First-principles data

DFT-PBEsol gives molybdenum replacing tungsten in W2V2TaSi10 (I4/mmm, tetragonal) (12.5% Mo doping) a density of states within about 0.4 eV of the Fermi level of 0.287 states/eV per atom.
DFT-HSE06 predicts that the (101) Al4Rh5Zr surface (P4/mmm, tetragonal) (8.7 Å thick film) has a work function of 3.68 eV.
DFT-PBEsol predicts that the (11-20) MoW2TaP4 surface (P-6m2, hexagonal) (8.1 Å thick film) has a density of states within about 0.2 eV of the Fermi level of 0.797 states/eV per atom.
DD-r²SCANH predicts that In substituting for W in SrWO4 (C2/c) (1 in 4) has a calculated widest gap near the Fermi level of 2.396 eV, a calculated gap between filled and empty levels of 1.590 eV, a net spin moment of the cell of 3 μB and a largest spin moment on one atom of 0.869 μB.
DFT-HSE06 predicts that iron replacing platinum (next to 8 Pt and 4 Y) in Pt6MnY (P4/mmm, tetragonal) (1 in every 24 substituted) (remark: doubtful: it includes the strain energy of another functional's geometry) has a substitution energy of 0.65 eV.
DFT-HSE06 gives a neutral vacant selenium site (next to 5 Pb and 1 Sn) in SnPb3Se4 (I4/mmm, tetragonal) (32-atom supercell, referenced to the pure elements) a defect formation energy of 2.35 eV.
PBEsol+DMFT gives the (110) surface of Y2CoAl (P4/mmm) (4.8 Å film) a largest lasting moment of a d shell in the paramagnet of 0.458 μB, a largest instantaneous moment of a d shell of 1.502 μB and a mass enhancement of the quasiparticles of 1.293.
DFT-HSE06 gives the (110) surface of PdAl2 (Fm-3m) (14.6 Å film) a calculated band gap of 0.00 eV.